Calculated properties

Calculations on In3SbSeS (Cmcm) with AM05 (remark: doubtful: it includes the strain energy of another functional's geometry) yield an energy of mixing from In3SbSe2 and In3SbS2 in the I4/mmm structure of 0.026 meV/atom.

With AM05, we obtain for In6Sb2Se3S (Amm2) (remark: doubtful: it includes the strain energy of another functional's geometry) an energy of mixing from In3SbSe2 and In3SbS2 in the I4/mmm structure of 1.096 meV/atom.